Compound & Space group & Method & Result \\
\hline
YNbFe₁₀ & Pmmm, no. 47 & r²SCAN + SOC & MAE/V 0.044 MJ/m³; magnetocrystalline anisotropy energy 0.0046 meV per magnetic atom; anisotropy field 0.069 T; dimensionless magnetic hardness (κ) 0.15; theoretical maximum energy product 84 kJ/m³ \\
Rb₃VF₆ & C2/m, no. 12 & r²SCAN + SOC & MAE/V 0.0043 MJ/m³; magnetocrystalline anisotropy energy 0.0050 meV per magnetic atom \\
C₁₈H₂₈MnN₆O₂S₂ & P1̄, no. 2 & r²SCAN + SOC & MAE/V 0.0039 MJ/m³; magnetocrystalline anisotropy energy 0.013 meV per magnetic atom \\
Ti₃Co₂Rh & P4/mmm, no. 123 & r²SCAN + SOC & MAE/V 0.076 MJ/m³; magnetocrystalline anisotropy energy 0.020 meV per magnetic atom; anisotropy field 0.55 T; dimensionless magnetic hardness (κ) 0.90; theoretical maximum energy product 24 kJ/m³ \\
CrNiPdPt & I4̄m2, no. 119 & r²SCAN + SOC & MAE/V 0.11 MJ/m³; magnetocrystalline anisotropy energy 0.019 meV per magnetic atom \\
VNi₅Al₄ & P4/mmm, no. 123 & r²SCAN + SOC & MAE/V -0.18 MJ/m³; magnetocrystalline anisotropy energy -0.14 meV per magnetic atom \\
Fe₂Co₃Ni₂ & C2/m, no. 12 & r²SCAN + SOC & MAE/V 0.82 MJ/m³; magnetocrystalline anisotropy energy 0.057 meV per magnetic atom; anisotropy field 1.1 T; dimensionless magnetic hardness (κ) 0.54; theoretical maximum energy product 705 kJ/m³ \\
YCoGe & P4/nmm, no. 129 & r²SCAN + SOC & MAE/V 0.11 MJ/m³; magnetocrystalline anisotropy energy 0.038 meV per magnetic atom \\
V₃GaN & Cmcm, no. 63 & r²SCAN + SOC & MAE/V 0.098 MJ/m³; magnetocrystalline anisotropy energy 0.012 meV per magnetic atom \\
CrMnPt₂ & Pmmm, no. 47 & r²SCAN + SOC & MAE/V 0.42 MJ/m³; magnetocrystalline anisotropy energy 0.076 meV per magnetic atom \\
titanium monotelluride & Pnma, no. 62 & r²SCAN + SOC & MAE/V 0.10 MJ/m³; magnetocrystalline anisotropy energy 0.029 meV per magnetic atom \\
GdTeCl & P4/nmm, no. 129 & r²SCAN + SOC & MAE/V 0.92 MJ/m³; magnetocrystalline anisotropy energy 0.44 meV per magnetic atom \\
FeRh₄Ge₂ & R3̄m, no. 166 & r²SCAN + SOC & MAE/V -0.032 MJ/m³; magnetocrystalline anisotropy energy -0.020 meV per magnetic atom \\
Sr2CeCrO6 & P21/c & r²SCAN + SOC & MAE/V 0.18 MJ/m³; magnetocrystalline anisotropy energy 0.16 meV per magnetic atom \\
LaNbNi₁₀ & Pmmm, no. 47 & r²SCAN + SOC & MAE/V 0.029 MJ/m³; magnetocrystalline anisotropy energy 0.0028 meV per magnetic atom \\
InTi₄Te₈ & R3̄m, no. 166 & r²SCAN + SOC & MAE/V 0.057 MJ/m³; magnetocrystalline anisotropy energy 0.14 meV per magnetic atom \\